- Sn3Ge (tin germanide) (Fm-3m, #225): DFT-PBEsol ΔE_f 0.09 eV/atom
- Ti4AlSiN2 (P-6m2, #187): DFT-r2SCAN phonon resistivity ρ_ph perpendicular to c at room temperature 19.91 μΩ·cm, c-axis electron-phonon resistivity at room temperature 61.46 μΩ·cm, electron-phonon coupling constant λ 0.387, conduction-electron mean free path at room temperature 5.566 nm
- Mo-Mn-Co-Pd compound Mo6Mn4CoPd (I4/mmm, #139): DFT-r2SCAN density 9.851 g/cc, mean nearest-neighbor separation 2.570 angstrom, lattice constant a 4.000 angstrom, lattice parameter c 20.25 angstrom, average distance from the Mo site to its first coordination shell 2.702 angstrom
- HfZr4WN6 (hafnium zirconium tungsten nitride) (P3m1, #156): DFT-r2SCAN (remark: doubtful) bulk resistivity at room temperature 92.0 μΩ·cm
- Ta-W-Cu-Rh compound Ta6W4CuRh (I4/mmm, #139): SOGGA11 ΔE_f -0.13 eV/atom
- MgZn4S5 (magnesium zinc sulfide) (I-4m2, #119): DFT-PBEsol lowest ω_opt(Γ) (< 0 if imaginary) 60.71 cm⁻¹, mean clamped-ion dielectric constant 5.649, Tr(κ_L)/3 at room temperature 17.18 W/m·K, κ_lat ⊥ c at room temperature 19.57 W/m·K, average lattice thermal conductivity of the isotopically pure crystal at room temperature 18.04 W/m·K, direction-averaged n(0) 2.377
- RbSnH (rubidium tin hydride) (P21/m, #11), lattice fixed to that of KSnH: rSCAN theoretical E_g (direct) 0.828 eV
- Mg2Cd4SeTe5 (P3m1, #156): PET-MAD-S 1.6 (machine-learned potential) lowest ω_opt(Γ) (< 0 if imaginary) 17.15 cm⁻¹
- Sc3AlN4 (scandium aluminum nitride) (R-3m, #166), under biaxial strain of +2% in the (0001) plane: PBEsol on HSE06 bands with spin–orbit coupling spherically averaged electron mobility μ_n (300 K) 595.6 cm²/Vs, average electron mobility in the strained plane at room temperature 609.6 cm²/Vs, out-of-plane electron mobility at room temperature under in-plane strain 567.8 cm²/Vs, hole mobility μ_h at room temperature (averaged over directions) 398.6 cm²/Vs, average hole mobility in the strained plane at room temperature 294.0 cm²/Vs, mobility of holes along the normal to the strained plane at room temperature 607.9 cm²/Vs
- B2NP (Pmn21, #31): DFT-HSE06 volume per atom 8.5 Å³ per atom
- LaIrH6 (lanthanum iridium hydride) (R-3m, #166): DFT-r2SCAN ΔE_f -0.61 eV/atom
- Ti-Zr-Bi compound TiZrBi (I4/mmm, #139): DFT-HSE06 lowest ω_opt(Γ) (< 0 if imaginary) 60.98 cm⁻¹